Calculated properties

At the HSE06 on r2SCAN geometries level, a Zn atom (bonded to 4 O; 3.91 Å from the defect) at interstitial H (charge +1; as a hydroxyl; nearest metals Zn at 2.3 Å, Zn at 2.4 Å, In at 2.7 Å, Zn at 2.9 Å and Zn at 3.2 Å) in amorphous InZnO_x (In/Zn = 1/3) (remark: such values missed their lab check; a learned potential made the glass; includes a lasting rearrangement of the glass) shows a quadrupole coupling C_Q of ⁶⁷Zn of 17.3 MHz.